Computed values

When an In atom (bonded to 6 O; 2.91 Å from the defect) at interstitial H (charge +1; as a hydroxyl; nearest metals Zn at 2.2 Å, Ga at 2.4 Å, In at 2.7 Å, Ga at 2.8 Å and In at 2.9 Å) in InGaZnO$_{4}$ (amorphous) is calculated with LAK on r2SCAN geometries (remark: such values missed their lab check, which had only other elements; a learned potential made the glass), the ¹¹⁵In quadrupolar coupling constant C_Q is 150 MHz.